compound, space group, lab value, theory, remark, result
orthorhombic ZnSiN2(210) surface, Pna21, -, r²SCAN, may be polar, surface energy 2.31 J/m²
SnSe2, P21/c, "SnSe2 (P-3m1): formation enthalpy = -124.7 kJ/mol, or -0.4308 eV/atom (298 K)", r²SCAN+rVV10, -, energy of formation -0.36 eV per atom
Ba2ZnV2O8, P21/c, -, r²SCAN, -, bulk modulus 66 GPa
Pd5PbP, P4/mmm, -, r²SCAN, -, net moment 0.00 μB per atom